Computed values

Cu2ZnGeTe4 (I-4), -1% uniaxial strain along [100] by GGA-PBEsol (remark: without LO-TO splitting) => highest-frequency Γ mode without LO–TO splitting 213 1/cm
triclinic BaSr<sub>2</sub>Pb<sub>3</sub>Se<sub>5</sub>S (P1, no. 1) by r²SCAN => electron effective mass m* 0.26 m_0
rhombohedral Zn<sub>2</sub>BiSbO<sub>6</sub> (R-3, no. 148) by HISS (remark: without LO-TO splitting) => highest-frequency Γ mode without LO–TO splitting 717 1/cm
rhombohedral niobium disulfide (R-3m, no. 166), -1.5% biaxial strain in the (0001) plane by rVV10 => softest optical mode frequency at q = 0 (negative if unstable) 209.2 1/cm
RbLaO2 (R-3m), on the lattice of KLaO2 by r2SCAN+D3(BJ) => electron effective mass m* 0.65 m_0
tetragonal MgLuNS (P4/mmm, no. 123), on the lattice of MgScNS by r2SCANh => calculated smallest direct gap 1.797 eV
hexagonal CuAg (P-6m2, no. 187) by r²SCAN => DOS within ~0.2 eV of E<sub>F</sub> 0.294 states/eV per atom, average electron speed at the Fermi level 11.72 10⁵ m/s
trigonal Co<sub>2</sub>Zn<sub>2</sub>Si (P-3m1, no. 164) by PBEsol+DMFT => largest lasting magnetic moment of any d shell in the paramagnetic regime 0.124 μB, largest instantaneous d-shell magnetic moment 1.328 μB, m*/m<sub>band</sub> 1.315
orthorhombic TiNb<sub>2</sub>RuN<sub>4</sub> (Pmm2, no. 25) by HSE06 => DOS within ~0.2 eV of E<sub>F</sub> 0.169 states/eV per atom
tetragonal NbVW (P4/nmm, no. 129) by HSE06 => DOS within ~0.2 eV of E<sub>F</sub> 0.843 states/eV per atom
monoclinic B<sub>5</sub>N<sub>2</sub>P<sub>2</sub>As (Cm, no. 8) by AM05 (remark: doubtful: the gap is so narrow that the bands may be crossed or inverted) => calculated band-gap energy 0.13 eV
tetragonal YRu<sub>2</sub>GeSi (I4mm, no. 107), +1% biaxial strain in the (001) plane by optB86b-vdW => atomic volume 17.3 Å3/atom